Simulation summary

CuPtTeS (space group I-4m2) by DFT-PBEsol → DOS near E_F (about ±0.4 eV) 0.516 states/eV per atom
Al3CuIrMo3 (space group P3m1), neutral copper-on-aluminum antisite defect (Cu_{Al}) (next to 3 Al, 3 Cu, 1 Ir and 4 Mo), supercell of 32 atoms by DFT-PBEsol → DOS near E_F (about ±0.4 eV) 0.586 states/eV per atom
BaPd2SbBi (space group Pmm2), neutral Bi interstitial, 30-atom cell by DFT-PBEsol → DOS near E_F (about ±0.4 eV) 0.438 states/eV per atom
LuNiZnIn (space group F-43m) by DFT-PBE (remark: doubtful) → DOS near E_F (about ±0.4 eV) 0.424 states/eV per atom
ordered Sn0.25Ge0.75 (space group Pmn21), germanium-site boron (B_{Ge}) (next to 4 Ge), 8.33% B substitution by DFT (LDA) → DOS near E_F (about ±0.4 eV) 0.161 states/eV per atom
monoclinic barium bismuthate (space group C2/m), oxygen-site nitrogen (N_{O}) (3-fold site), 16.7% N substitution by DFT-r2SCAN → DOS near E_F (about ±0.4 eV) 0.123 states/eV per atom
CrNaN2 (space group I-42d), neutral sodium-on-chromium antisite defect (Na_{Cr}), supercell of 32 atoms by WC → DOS near E_F (about ±0.4 eV) 0.243 states/eV per atom, spin polarization near the Fermi level 11.31 %, total magnetization of the cell 1.25 Bohr magnetons, highest spin moment of any atom 0.632 Bohr magnetons
Al5Ni2Co2Ir (space group R3m), aluminum-site tin (Sn_{Al}) (next to 4 Co and 4 Ni), 20% Sn substitution by DFT-PBEsol → DOS near E_F (about ±0.4 eV) 0.566 states/eV per atom, spin polarization near the Fermi level -3.44 %, total magnetization of the cell 0.170 Bohr magnetons, highest spin moment of any atom 0.128 Bohr magnetons
WNb3S4Te4 (space group R3m) by r2SCAN+D3(BJ)-ATM (remark: doubtful) → DOS near E_F (about ±0.4 eV) 0.511 states/eV per atom
YCBr (space group C2/m), neutral Br-on-C antisite, 24-atom cell by DFT-r2SCAN → DOS near E_F (about ±0.4 eV) 0.202 states/eV per atom
cubic double perovskite OsNaBa2O6 by WC (remark: doubtful) → DOS near E_F (about ±0.4 eV) 0.404 states/eV per atom
A15 GaNb3 (space group Pm-3n) by DFT-PBEsol → DOS near E_F (about ±0.4 eV) 1.271 states/eV per atom